Calculated properties

crystal & space group & theory & ratio of absorption cross-section to particle volume for a small sphere suspended in water at wavelengths of 400 to 700 nm [μm²/μm³] & ratio of absorption cross-section to particle volume for a small sphere suspended in water at wavelengths of 700 to 1350 nm [μm²/μm³] \\
\hline
Au$_{2}$TiAl & P4/mmm & r2SCAN & 15 & 6.8 \\
FeCoGa$_{2}$ & I4/mmm & r2SCAN & 14 & 4.0 \\
BaPt$_{2}$Sb$_{2}$ & P4/nmm & r2SCAN & 23 & 7.7 \\
CePt2 & Fd-3m & r2SCAN & 12 & 3.8 \\
Au$_{2}$InSn & Pmmn & r2SCAN & 10 & 2.7 \\
MgNi$_{3}$N & Pm$\bar{3}$m & r2SCAN & 18 & 9.8 \\
Nb$_{2}$W & I4/mmm & r2SCAN & 11 & 4.4 \\
PtCu$_{2}$Au & P4/mmm & r2SCAN & 19 & 4.4 \\
CuAl2O4 & Fd-3m & r2SCAN & 3.3 & 5.2 \\
Sc$_{5}$Rh$_{6}$In & Cmmm & r2SCAN & 20 & 5.4 \\
FeIr2 & I4/mmm & r2SCAN & 8.1 & 2.3 \\
Sr$_{4}$Fe$_{3}$InO$_{12}$ & Im$\bar{3}$m & r2SCAN+U & 15 & 14 \\
La$_{2}$IrTe & R$\bar{3}$m & r2SCAN+rVV10 & 7.9 & 7.0 \\
La2Pt3AuAs4 & P-4m2 & r2SCAN & 15 & 7.0 \\
Cu$_{3}$Ag$_{4}$ & I4/mmm & r2SCAN & 34 & 0.63 \\
Ca3Au4In4 & Immm & r2SCAN & 20 & 5.6 \\
LaIr4Se8 & R-3m & r2SCAN & 8.2 & 1.2 \\
Sc$_{2}$ZrZn$_{8}$ & Immm & r2SCAN & 16 & 5.5 \\
LaZrCu & Cmcm & r2SCAN & 15 & 5.0 \\
Y$_{9}$C$_{4}$OI$_{8}$ & Pmmn & r2SCAN+rVV10 & 7.6 & 2.2 \\
Sr2Rh4ZnGa3 & P-4m2 & r2SCAN & 21 & 5.3 \\
cementite-type Pd$_{3}$P & - & r2SCAN & 20 & 5.3 \\
Ag4 Au1 Te5 & I4/m & r2SCAN+rVV10 & 30 & 2.5 \\
PdZr$_{3}$S$_{6}$ & R$\bar{3}$ & r2SCAN & 13 & 7.6 \\